Calculated properties

compound, space group, case, experiment, theory, remark, result
VMo3S8, Imm2, -, -, GFN1-xTB (tight binding), doubtful: it relaxed to a cell whose proportions differ from the given one's by over 8%, density of states within about 0.4 eV of the Fermi level 0.466 states/eV per atom
monoclinic InB2N2P, No. 8, -, -, mBJ, -, electron effective mass 0.45 electron masses
hexagonal CdS, No. 186, constrained to the CdSe lattice, unstrained CdS (P63mc): static permittivity 9.3, DFT (PBE), doubtful, static dielectric constant 13.5
ordered Bi2Se0.5Te2.5, -, "freestanding sheet, uniaxially strained in-plane by +3.6%, normal to a shortest lattice vector, remaining dimensions unchanged", -, DFT (PBEsol), -, mean distance to the nearest neighbour 3.068 Å; height between the outermost atoms 7.347 Å; shortest distance from Te to its first shell of neighbours 3.043 Å; longest distance from Te to its first shell of neighbours 3.208 Å
CaZn2O3, P3m1, -, -, DFT (PBEsol), -, electron effective mass 0.27 electron masses
TiWAgCu2, I4mm, -, -, LAK, -, density of states within about 0.2 eV of the Fermi level 0.846 states/eV per atom
orthorhombic BaCl2, No. 62, -, -, HSE06@PBE, -, calculated band gap 6.33 eV
monoclinic ordered Hf0.25Ti0.75O2, No. 12, -, -, DFT (PBEsol), doubtful, electron effective mass 0.91 electron masses